Pd3Hg (Pm-3m, no. 221) by PBEsol => density 13.73 g/cm³, mean distance to the nearest neighbour 2.812 Å, lattice constant a 3.977 Å, mean distance from the Pd site to its 12 nearest neighbours 2.812 Å
HfZrNi2Si4 (Pm, no. 6) by LDA => density 7.620 g/cm³, mean distance to the nearest neighbour 2.420 Å, lattice constant a 5.113 Å, lattice constant b 3.809 Å, lattice constant c 5.588 Å, β of the conventional cell 90.06 °
LiTaF3 (R-3, no. 148) by PBEsol => density 7.707 g/cm³, mean distance to the nearest neighbour 1.963 Å, lattice constant a 4.653 Å, lattice constant c 16.88 Å, mean distance from the Ta site to its 6 nearest neighbours 2.194 Å
Ba2CuS3 (P-6) by r2SCAN => density 3.463 g/cm³, mean distance to the nearest neighbour 2.483 Å, lattice constant a 7.197 Å, lattice constant c 4.643 Å, mean distance from the S site to its first shell of neighbours 2.191 Å